Simulation summary

At the DFT (r2SCAN) level, a neutral carbon interstitial (C_{i}) in Nb3CN2 in Amm2, no. 38 (cell size N_atoms = 30) shows a DOS within ~0.4 eV of E_F of 0.233 states/eV per atom.